Computed values

Crystal	Case	Theory	Bader charge on Ga [e]	Total ligand charge from Bader analysis [e]	Outward displacement Δz of the gallium atom [Å]	Minimum bond length of the Ga atom to the surface [Å]	Number of unbroken bonds between the Ga atom and the surface
GaF$_{3}$ (01$\bar{1}$2) with one GaF$_{3}$ unit added	added Ga atom (originally bonded to 6 F) carrying 1 TMEDA (TMEDA = tetramethylethylenediamine), 2.01 nm² cell	r2SCAN+rVV10	2.01	0.45	0.83	1.87	2